DFT results

Within r2SCAN, ScZnAl2 (100) (space group No. 123) is found to have a surface energy of 1.6 J/m2.

Within r2SCAN, Sr6ScGa(BO3)6 (3-2-12) (space group No. 148) is found to have a surface energy of 1.1 J/m2.

Within r2SCAN+rVV10, ordered Hg0.75Zn0.25Se (110) (space group No. 121) is found to have a surface energy of 0.4 J/m2.

Within r2SCAN, PrZnGa3 (100) (space group No. 107) is found to have a surface energy of 0.9 J/m2.

Within r2SCAN, Hf4CuSi4 (20-1) (space group No. 12) is found to have a surface energy of 1.9 J/m2.

Sr2CdP2 (130) (space group No. 36) was studied in r2SCAN+rVV10, where its surface energy equals 0.8 J/m2.

Within r2SCAN+rVV10, Ag2CdGeTe3Se (110) (space group No. 8) (remark: perhaps lowered by a distortion) is found to have a surface energy of 0.4 J/m2.

The (013) facet of příbramite (copper antimony diselenide) was studied in r2SCAN+rVV10, where its surface energy equals 0.4 J/m2.